{"formula": "4H-silicon carbide", "case": "O(C), 4H polytype, off-center O on the hexagonal C site, neutral charge state, defect concentration 1×10²⁰ cm⁻³, directionally averaged", "xc": "r2SCAN + T-matrix and Boltzmann transport", "remark": "this method missed its lab check; rough, as a distortion around the defect is nearly unstable", "lattice thermal conductivity at 300 K with defect scattering from the mass difference only [W/m·K]": 425, "LTC at 300 K with the defect modelled solely by changes in interatomic force constants [W/m·K]": 116}